DFT results

## LiIrGa2 (Fm-3m), (110) surface, 8.5 Å film
DFT-LDA results
average DOS within approximately ±0.2 eV of the Fermi level: 0.400 states/eV per atom

## Ni2Si (Pnma), (010) surface, 5.6 Å film
GGA-PBEsol results
average DOS within approximately ±0.2 eV of the Fermi level: 0.601 states/eV per atom